Computed values

| Crystal | Space group | Case | Theory | Result |
|---|---|---|---|---|
| PdPt₂S₆ | P3m1 | temperature: 300 | r²SCAN+rVV10 | largest principal value of the lattice thermal conductivity tensor at 300 K from r²SCAN with van der Waals interactions 118.3 W m-1 K-1; lattice thermal conductivity along the least conductive direction at 300 K (BTE, r2SCAN) 0.95 W m-1 K-1; lattice thermal conductivity anisotropy κ_max/κ_min at 300 K (dispersion-corrected r2SCAN) 124.0; isotopically pure average lattice thermal conductivity at 300 K (r2SCAN, BTE) 85.36 W m-1 K-1; mean fractional phonon linewidth ⟨Γ/ω⟩ at T = 300 K from vdW-corrected r²SCAN 0.3 %; wave-like tunneling fraction of the lattice thermal conductivity at 300 K from the Boltzmann transport equation with r2SCAN 0.0 % |
| TmPtOS₂Cl | P3̄m1 | temperature: 300 | r²SCAN+rVV10 | largest principal value of the lattice thermal conductivity tensor at 300 K from r²SCAN with van der Waals interactions 62.9 W m-1 K-1; isotopically pure average lattice thermal conductivity at 300 K (r2SCAN, BTE) 43.07 W m-1 K-1; four-phonon scattering fraction for heat-carrying modes at 300 K from the Boltzmann transport equation with r2SCAN 5 %; phonon mean free path at 50% cumulative lattice thermal conductivity at 300 K (BTE, r2SCAN) 149.5 nm; lattice thermal conductivity along the a axis at 300 K from the Boltzmann transport equation with r2SCAN 62.86 W m-1 K-1; BTE-calculated b-direction phonon thermal conductivity κ_ph at 300 K in r2SCAN 62.86 W m-1 K-1 |
| TmOBr | P4/nmm | temperature: 300 | r²SCAN+rVV10 | largest principal value of the lattice thermal conductivity tensor at 300 K from r²SCAN with van der Waals interactions 9.5 W m-1 K-1; isotopically pure average lattice thermal conductivity at 300 K (r2SCAN, BTE) 6.66 W m-1 K-1; four-phonon scattering fraction for heat-carrying modes at 300 K from the Boltzmann transport equation with r2SCAN 14 %; phonon mean free path at 50% cumulative lattice thermal conductivity at 300 K (BTE, r2SCAN) 13.3 nm; lattice thermal conductivity along the a axis at 300 K from the Boltzmann transport equation with r2SCAN 9.48 W m-1 K-1; BTE-calculated b-direction phonon thermal conductivity κ_ph at 300 K in r2SCAN 9.48 W m-1 K-1 |
| TaOBr₂ | C2/m | temperature: 300 | r²SCAN+rVV10 | largest principal value of the lattice thermal conductivity tensor at 300 K from r²SCAN with van der Waals interactions 14.3 W m-1 K-1; isotopically pure average lattice thermal conductivity at 300 K (r2SCAN, BTE) 9.35 W m-1 K-1; four-phonon scattering fraction for heat-carrying modes at 300 K from the Boltzmann transport equation with r2SCAN 11 %; phonon mean free path at 50% cumulative lattice thermal conductivity at 300 K (BTE, r2SCAN) 28.2 nm |
| PdPS | Pbcn | temperature: 300 | r²SCAN+rVV10 | largest principal value of the lattice thermal conductivity tensor at 300 K from r²SCAN with van der Waals interactions 33.4 W m-1 K-1; isotopically pure average lattice thermal conductivity at 300 K (r2SCAN, BTE) 22.84 W m-1 K-1; four-phonon scattering fraction for heat-carrying modes at 300 K from the Boltzmann transport equation with r2SCAN 6 %; phonon mean free path at 50% cumulative lattice thermal conductivity at 300 K (BTE, r2SCAN) 172.5 nm |
| Ga₂HfSe₄ | P3̄m1 | temperature: 300 | r²SCAN+D4 | largest principal value of the lattice thermal conductivity tensor at 300 K from r²SCAN with van der Waals interactions 13.8 W m-1 K-1; lattice thermal conductivity along the least conductive direction at 300 K (BTE, r2SCAN) 0.65 W m-1 K-1; lattice thermal conductivity anisotropy κ_max/κ_min at 300 K (dispersion-corrected r2SCAN) 21.2; isotopically pure average lattice thermal conductivity at 300 K (r2SCAN, BTE) 9.67 W m-1 K-1; mean fractional phonon linewidth ⟨Γ/ω⟩ at T = 300 K from vdW-corrected r²SCAN 1.7 %; wave-like tunneling fraction of the lattice thermal conductivity at 300 K from the Boltzmann transport equation with r2SCAN 1 % |
| ordered Hf₀.₅Ti₀.₅Cl₂ | Pmmn | temperature: 300 | r²SCAN+D4 | largest principal value of the lattice thermal conductivity tensor at 300 K from r²SCAN with van der Waals interactions 29.7 W m-1 K-1; lattice thermal conductivity anisotropy κ_max/κ_min at 300 K (dispersion-corrected r2SCAN) 31.7; isotopically pure average lattice thermal conductivity at 300 K (r2SCAN, BTE) 17.71 W m-1 K-1; phonon mean free path at 50% cumulative lattice thermal conductivity at 300 K (BTE, r2SCAN) 83.4 nm |
| V₂O₅ | C2/m | temperature: 300 | r²SCAN+rVV10 | largest principal value of the lattice thermal conductivity tensor at 300 K from r²SCAN with van der Waals interactions 7.1 W m-1 K-1; lattice thermal conductivity along the least conductive direction at 300 K (BTE, r2SCAN) 0.89 W m-1 K-1; lattice thermal conductivity anisotropy κ_max/κ_min at 300 K (dispersion-corrected r2SCAN) 8.0; isotopically pure average lattice thermal conductivity at 300 K (r2SCAN, BTE) 4.35 W m-1 K-1; mean fractional phonon linewidth ⟨Γ/ω⟩ at T = 300 K from vdW-corrected r²SCAN 2.8 %; wave-like tunneling fraction of the lattice thermal conductivity at 300 K from the Boltzmann transport equation with r2SCAN 10 % |
| PdHfSe₂S₂ | P3̄m1 | temperature: 300 | r²SCAN+rVV10 | largest principal value of the lattice thermal conductivity tensor at 300 K from r²SCAN with van der Waals interactions 29.3 W m-1 K-1; lattice thermal conductivity anisotropy κ_max/κ_min at 300 K (dispersion-corrected r2SCAN) 20.1; isotopically pure average lattice thermal conductivity at 300 K (r2SCAN, BTE) 21.14 W m-1 K-1; mean fractional phonon linewidth ⟨Γ/ω⟩ at T = 300 K from vdW-corrected r²SCAN 1.2 %; four-phonon scattering fraction for heat-carrying modes at 300 K from the Boltzmann transport equation with r2SCAN 7 %; phonon mean free path at 50% cumulative lattice thermal conductivity at 300 K (BTE, r2SCAN) 80.5 nm |
| PdZr₂Se₂S₄ | P3̄m1 | temperature: 300 | r²SCAN+rVV10 | largest principal value of the lattice thermal conductivity tensor at 300 K from r²SCAN with van der Waals interactions 21.4 W m-1 K-1; lattice thermal conductivity anisotropy κ_max/κ_min at 300 K (dispersion-corrected r2SCAN) 25.9; isotopically pure average lattice thermal conductivity at 300 K (r2SCAN, BTE) 15.31 W m-1 K-1; mean fractional phonon linewidth ⟨Γ/ω⟩ at T = 300 K from vdW-corrected r²SCAN 2.6 %; four-phonon scattering fraction for heat-carrying modes at 300 K from the Boltzmann transport equation with r2SCAN 7 %; phonon mean free path at 50% cumulative lattice thermal conductivity at 300 K (BTE, r2SCAN) 70.6 nm |
| PtZrSe₄ | R3̄m | temperature: 300 | r²SCAN+rVV10 | largest principal value of the lattice thermal conductivity tensor at 300 K from r²SCAN with van der Waals interactions 31.4 W m-1 K-1; lattice thermal conductivity anisotropy κ_max/κ_min at 300 K (dispersion-corrected r2SCAN) 21.3; isotopically pure average lattice thermal conductivity at 300 K (r2SCAN, BTE) 22.36 W m-1 K-1; mean fractional phonon linewidth ⟨Γ/ω⟩ at T = 300 K from vdW-corrected r²SCAN 1.2 %; four-phonon scattering fraction for heat-carrying modes at 300 K from the Boltzmann transport equation with r2SCAN 8 %; phonon mean free path at 50% cumulative lattice thermal conductivity at 300 K (BTE, r2SCAN) 108.9 nm |
| PdSeS | P2₁/c | temperature: 300 | r²SCAN+rVV10 | largest principal value of the lattice thermal conductivity tensor at 300 K from r²SCAN with van der Waals interactions 19.8 W m-1 K-1; isotopically pure average lattice thermal conductivity at 300 K (r2SCAN, BTE) 11.95 W m-1 K-1; mean fractional phonon linewidth ⟨Γ/ω⟩ at T = 300 K from vdW-corrected r²SCAN 0.7 %; four-phonon scattering fraction for heat-carrying modes at 300 K from the Boltzmann transport equation with r2SCAN 9 %; phonon mean free path at 50% cumulative lattice thermal conductivity at 300 K (BTE, r2SCAN) 61.8 nm |